DFT results

α-cristobalite SiO₂(101) with 4.9 single Si-OH groups per nm², reaction O-Co(C5H5)* + HCOOH → O-Co(O2CH)* + CpH (co-reactant's ligand exchange; following O-H* + CoCp2 → O-Co(C5H5)* + CpH; the grafted Co is bonded to one O and one OH of the surface), 1.63 nm² surface cell by transition-state theory on ωB97M-V//r2SCAN+rVV10 (remark: r2SCAN+rVV10 missed its lab check on barriers; a lower path may exist; a spin crossing wasn't calculated; its electronic state is in doubt; the reference surface isn't in its lowest form) -> log10 of the rate constant in s⁻¹ from the adsorbed state at 300 °C 8.5, log10 of the rate constant in s⁻¹ from the adsorbed state at 400 °C 9.2